DFT results

r²SCAN run on c-boron nitride, C_B–H_i center, net charge 0 e (remark: such values missed their lab check, which had only other elements) finished: B 1s BE(defective) − BE(pristine), initial state only, 3-atom mean for the lower-valued of 2 kinds of site at 2.5 Å from the defect centre = -0.52 eV, average initial-state B 1s core-level shift (CLS, binding-energy scale) from pristine bulk for 4 atoms in the shell 2.5 Å from the defect center, higher in value of the shell's 2 environments = 0.29 eV, initial-state EB(defective) − EB(pristine) for B 1s, averaged over 3 atoms 2.8 Å from the defect center = -0.05 eV